formula, case, functional, remark, result
amorphous HfO2 with 6.7 OH per nm², "tetrakis(dimethylamido)hafnium adsorbed on a full inhibitor layer of ethanethiol (bound by EtSH + OH* → C2H5S* + H2O; 3.3 per nm²), less one molecule per cell,, 1.19 nm² cell, gas at 10 Pa", transition-state theory on optB88-vdW//r2SCAN+rVV10, not checked against measurements; one patch of a glass that a learned potential made; with estimated vibrations, "log10(θ) at adsorption-desorption equilibrium for the intact molecule, 250 °C, reactions ignored -1.7"
bare W(110), "HCOOH adsorbed, 1.13 nm² cell, gas at 10 Pa", transition-state theory on rev-vdW-DF2//r2SCAN+rVV10, this method missed its lab check on desorption, "log10(θ) at adsorption-desorption equilibrium for the intact molecule, 250 °C, reactions ignored 0.0"
amorphous Al2O3 with 7.2 OH per nm², "MoCl5 adsorbed on a full inhibitor layer of CF3C2H4SH (bound by CF3C2H4SH + OH* → C3H4SF3* + H2O; 2.7 per nm²), 1.11 nm² cell, gas at 10 Pa", transition-state theory on optB88-vdW//r2SCAN+rVV10, not checked against measurements; one patch of a glass that a learned potential made; the slab has a lower form; with estimated vibrations, "log10(θ) at adsorption-desorption equilibrium for the intact molecule, 400 °C, reactions ignored -1.1"
(101) surface of α-cristobalite SiO₂ with 4.9 Si–H bonds per nm², "butanethiol adsorbed, 1.63 nm² cell, gas at 10 Pa", transition-state theory on r2SCAN+rVV10, not checked against measurements, "log10(θ) at adsorption-desorption equilibrium for the intact molecule, 250 °C, reactions ignored -9.3"
pristine Mo(110), "Mo(CO)6 adsorbed on a full inhibitor layer of ethanethiol (bound by EtSH → C2H5S* + ½ H2; 5.9 per nm²), 1.54 nm² cell, gas at 10 Pa", transition-state theory on rev-vdW-DF2//r2SCAN+rVV10, not checked against measurements; with estimated vibrations, "log10(θ) at adsorption-desorption equilibrium for the intact molecule, 250 °C, reactions ignored -9.7"
pristine Pt(111), "HfCl4 adsorbed on a full inhibitor layer of bis(dimethylamino)dimethylsilane (bound by SiMe2(NMe2)2 → SiC6H17N2* + ½ H2; 1.2 per nm²), less one molecule per cell,, 1.67 nm² cell, gas at 10 Pa", transition-state theory on optB88-vdW//r2SCAN+rVV10, not checked against measurements; a better pose may have been missed; with estimated vibrations, "log10(θ) at adsorption-desorption equilibrium for the intact molecule, 250 °C, reactions ignored 0.0"
non-crystalline TiO₂ with 4.1 surface OH groups per square nanometer, "tetrakis(dimethylamido)hafnium adsorbed, 1.46 nm² cell, gas at 10 Pa", transition-state theory on rev-vdW-DF2//r2SCAN+rVV10, not checked against measurements; one patch of a glass that a learned potential made, "log10(θ) at adsorption-desorption equilibrium for the intact molecule, 250 °C, reactions ignored -2.9"
clean TiN(100), "(1-ethyl-1,4-cyclohexadiene)(ethylbenzene)ruthenium adsorbed on a full inhibitor layer of bis(dimethylamino)dimethylsilane (bound by SiMe2(NMe2)2 → SiC4H12N* + C2H6N*; 1.1 per nm²), less one molecule per cell,, 1.78 nm² cell, gas at 10 Pa", transition-state theory on rev-vdW-DF2//r2SCAN+rVV10, not checked against measurements; with estimated vibrations, "log10(θ) at adsorption-desorption equilibrium for the intact molecule, 250 °C, reactions ignored -4.9"
AlN(0001) surface terminated by NH₂ on three quarters of the top Al and by NH₃ on the remaining quarter, "MoO2Cl2 adsorbed, 1.00 nm² cell, gas at 10 Pa", transition-state theory on r2SCAN+rVV10, not checked against measurements; includes a surface proton's move; the polar slab has an unscreened field, "log10(θ) at adsorption-desorption equilibrium for the intact molecule, 250 °C, reactions ignored -7.5"
"Si(100)-(2×1), with one H on each dimer atom, carrying the product of Si-H* + RuCpEt(CO)2 → Si-RuEt(CO)2* + CpH", "H2 adsorbed, 1.18 nm² cell, gas at 10 Pa", transition-state theory on r2SCAN+rVV10, not checked against measurements; includes a rearrangement of the surface, "log10(θ) at adsorption-desorption equilibrium for the intact molecule, 250 °C, reactions ignored -3.1"
pristine Ru(0001), "HfCl4 adsorbed on a full inhibitor layer of iodoethane (bound by EtI → C2H4* + I* + ½ H2; 2.5 per nm²), 1.57 nm² cell, gas at 10 Pa", transition-state theory on r2SCAN+rVV10, "not checked against measurements; the inhibitors move aside, over an unknown barrier; with estimated vibrations", "log10(θ) at adsorption-desorption equilibrium for the intact molecule, 250 °C, reactions ignored -8.5"
amorphous Si3N4 with 4.3 NH2 and 4.3 NH per nm², "tricarbonyl(1,3-cyclohexadiene)ruthenium adsorbed on a full inhibitor layer of acetic acid (bound by AcOH + NH2* → C2H3O2* + NH3; 4.3 per nm²), less one molecule per cell,, 1.16 nm² cell, gas at 10 Pa", transition-state theory on optB88-vdW//r2SCAN+rVV10, not checked against measurements; one patch of a glass that a learned potential made; the slab has a lower form; with estimated vibrations, "log10(θ) at adsorption-desorption equilibrium for the intact molecule, 250 °C, reactions ignored -5.6"
clean (001) surface of C54-type TiSi₂, "dicarbonyl(methylcyclopentadienyl)(nitrosyl)molybdenum adsorbed, 1.57 nm² cell, gas at 10 Pa", transition-state theory on r2SCAN+rVV10, not checked against measurements; the adsorbed molecule has a nearly broken bond; the slab has a lower form, "log10(θ) at adsorption-desorption equilibrium for the intact molecule, 250 °C, reactions ignored 0.0"
amorphous WO₃ with 4.1 × 10¹⁴ OH/cm² (model of W native oxide), "H2 adsorbed, 1.46 nm² cell, gas at 10 Pa", transition-state theory on HSE06-D3(BJ)//r2SCAN+rVV10, not checked against measurements; one patch of a glass that a learned potential made, "log10(θ) at adsorption-desorption equilibrium for the intact molecule, 250 °C, reactions ignored -7.8"
wurtzite CoO(0001) with 5.7 bridging OH per nm² (a model of cobalt's native oxide), "HfCl4 adsorbed on a full inhibitor layer of acetylacetone (enol) (bound by Hacac + OH* → C5H7O2* + H2O; 2.8 per nm²), 1.40 nm² cell, gas at 10 Pa", transition-state theory on r2SCAN+rVV10, not checked against measurements; with estimated vibrations, "log10(θ) at adsorption-desorption equilibrium for the intact molecule, 250 °C, reactions ignored 0.0"
"monoclinic ZrO₂(1̄11), hydroxylated (4.5 bridging OH per nm²)", "bis(ethylcyclopentadienyl)ruthenium adsorbed on a full inhibitor layer of butanethiol (bound by BuSH + OH* → C4H9S* + H2O; 3.0 per nm²), 1.33 nm² cell, gas at 10 Pa", transition-state theory on ωB97M-V//r2SCAN+rVV10, not checked against measurements; with estimated vibrations, "log10(θ) at adsorption-desorption equilibrium for the intact molecule, 250 °C, reactions ignored -4.9"